Computed values

compound & case & functional & remark & result \\
\hline
amorphous In-Ga oxide (In:Ga = 1:5) & Ga atom (bonded to 4 O; 3.49 Å from the defect) at an O vacancy (charge 0; the missing O was bonded to 3 Ga; nearest metals Ga at 1.4 Å, Ga at 1.8 Å, Ga at 2.2 Å, Ga at 3.4 Å and Ga at 3.4 Å) & LAK on r²SCAN geometries & such values missed their lab check; a learned potential made the glass & NQCC C_Q for Ga-71 19.8 MHz \\
amorphous In-Ga-Zn oxide (In:Ga:Zn = 3:2:1) & Ga atom (bonded to 4 O; 3.25 Å from the defect) at an O vacancy holding one H (charge -1; as H on metal; the missing O was bonded to 2 In and 1 Ga; nearest metals In at 1.9 Å, In at 2.1 Å, Ga at 2.4 Å, Ga at 3.3 Å and Ga at 3.4 Å) & LAK on r²SCAN geometries & such values missed their lab check; a learned potential made the glass; it may ionize in a larger cell; metals trap two of the electrons, and in HSE06 such forms are almost never as stable as charge +1 & NQCC C_Q for Ga-71 -19.9 MHz \\
indium gallium oxide (amorphous, 1 In per 2 Ga) & Ga atom (bonded to 4 O; 2.99 Å from the defect) at interstitial H (charge +1; as a hydroxyl; nearest metals Ga at 2.5 Å, In at 2.9 Å, In at 2.9 Å, Ga at 3.0 Å and Ga at 3.2 Å) & DFT-r2SCAN & such values missed their lab check; a learned potential made the glass; the structure isn't a minimum in HSE06 & NQCC C_Q for Ga-71 21.0 MHz; quadrupole asymmetry parameter η 0.43 \\
gallium zinc oxide (amorphous, 5 Ga per 1 Zn) & Ga atom (bonded to 4 O; 3.29 Å from the defect) at an O vacancy holding one H (charge +1; as H on metal; the missing O was bonded to 2 Ga and 1 Zn; nearest metals Ga at 2.0 Å, Ga at 2.0 Å, Zn at 2.6 Å, Ga at 3.1 Å and Ga at 3.3 Å) & HSE06 on r²SCAN geometries & such values missed their lab check; a learned potential made the glass & NQCC C_Q for Ga-71 18.8 MHz \\
amorphous InGaZnO_x (In/Ga/Zn molar ratio 1/4/1) & Ga atom (with a share of the trapped electrons; neighbours O at 1.91, 1.93 and 1.94 Å; nearest metal Ga at 2.52 Å; 1.52 Å from the defect) at an O vacancy (charge 0; the missing O was bonded to 2 Ga and 1 Zn; nearest metals Ga at 1.5 Å, Ga at 1.6 Å, Zn at 2.7 Å, Ga at 3.0 Å and Ga at 3.5 Å) & HSE06 on r²SCAN geometries & such values missed their lab check; a learned potential made the glass & NQCC C_Q for Ga-71 36.1 MHz; quadrupole asymmetry parameter η 0.31 \\
amorphous form of Ga$_2$O$_3$ & Ga atom (bonded to 4 O; 2.67 Å from the defect) at an O vacancy (charge 0; the missing O was bonded to 2 Ga; nearest metals Ga at 1.4 Å, Ga at 1.6 Å, Ga at 2.7 Å, Ga at 3.6 Å and Ga at 3.6 Å) & LAK on r²SCAN geometries & such values missed their lab check; a learned potential made the glass; the sign means little, as η is near 1 & NQCC C_Q for Ga-71 -20.9 MHz \\
gallium zinc oxide (amorphous, 2 Ga per 1 Zn) & Ga atom (bonded to 4 O; to 5 O without the defect; 2.53 Å from the defect) at an O vacancy (charge 0; the missing O was bonded to 2 Ga and 2 Zn; nearest metals Zn at 1.6 Å, Zn at 1.6 Å, Ga at 1.9 Å, Ga at 2.5 Å and Ga at 3.5 Å) & DFT-r2SCAN & such values missed their lab check; a learned potential made the glass & NQCC C_Q for Ga-71 23.4 MHz; quadrupole asymmetry parameter η 0.54 \\
gallium zinc oxide (amorphous, 1 Ga per 1 Zn) & Ga atom (bonded to 6 O; 3.93 Å from the defect) at an O vacancy with one H 2.5 Å away (charge -1; as H on metal; the missing O was bonded to 1 Ga and 2 Zn; the metals nearest to the vacant site are Ga at 1.6 Å, Zn at 1.7 Å, Zn at 2.2 Å, Ga at 2.9 Å and Ga at 3.3 Å) & LAK on r²SCAN geometries & such values missed their lab check; a learned potential made the glass; metals trap two of the electrons & NQCC C_Q for Ga-71 14.5 MHz \\
amorphous In-Ga-Zn oxide (In:Ga:Zn = 1:2:1) & Ga atom (bonded to 5 O; 3.07 Å from the defect) at interstitial H (charge +1; as a hydroxyl; nearest metals Zn at 2.2 Å, Zn at 2.6 Å, Ga at 2.7 Å, Ga at 2.8 Å and In at 2.9 Å) & HSE06 on r²SCAN geometries & such values missed their lab check; a learned potential made the glass & NQCC C_Q for Ga-71 18.4 MHz \\
amorphous InGaZnO_x (In/Ga/Zn molar ratio 1/3/2) & Ga atom (bonded to 4 O at 1.83 to 1.88 Å), quenched structure 8, no defects & LAK on r²SCAN geometries & such values missed their lab check; a learned potential made the glass & NQCC C_Q for Ga-71 11.3 MHz \\
amorphous InGaZnO_x (In/Ga/Zn molar ratio 2/3/1) & Ga atom (bonded to 4 O; 3.24 Å from the defect) at an O vacancy (charge +2; the missing O was bonded to 1 In and 2 Ga; nearest metals Ga at 1.9 Å, Ga at 2.3 Å, In at 2.5 Å, In at 3.0 Å and Ga at 3.2 Å) & HSE06 on r²SCAN geometries & such values missed their lab check; a learned potential made the glass & NQCC C_Q for Ga-71 24.7 MHz \\
a-InGaZnO$_4$ model prepared by cooling at 3 K/ps & Ga atom (bonded to 4 O at 1.83 to 1.89 Å), quenched structure 6, no defects & LAK on r²SCAN geometries & such values missed their lab check; a learned potential made the glass & NQCC C_Q for Ga-71 12.5 MHz \\
amorphous InGaZnO_x (In/Ga/Zn molar ratio 1/3/6) & Ga atom (bonded to 4 O; 3.98 Å from the defect) at an O vacancy holding one H (charge +1; as H on metal; the missing O was bonded to 1 Ga and 3 Zn; nearest metals Zn at 1.6 Å, Ga at 2.3 Å, Zn at 2.5 Å, Ga at 3.0 Å and Zn at 3.2 Å) & DFT-r2SCAN & such values missed their lab check; a learned potential made the glass & NQCC C_Q for Ga-71 -12.2 MHz; quadrupole asymmetry parameter η 0.49 \\
indium gallium oxide (amorphous, 1 In per 1 Ga) & Ga atom (bonded to 5 O; 3.52 Å from the defect) at an O vacancy holding one H (charge -1; as H on metal; the missing O was bonded to 2 In and 2 Ga; nearest metals Ga at 1.9 Å, In at 2.1 Å, In at 2.2 Å, Ga at 2.3 Å and Ga at 3.6 Å) & DFT-r2SCAN & such values missed their lab check; a learned potential made the glass; metals trap two of the electrons, and in HSE06 such forms are almost never as stable as charge +1 & NQCC C_Q for Ga-71 -16.6 MHz; quadrupole asymmetry parameter η 0.76 \\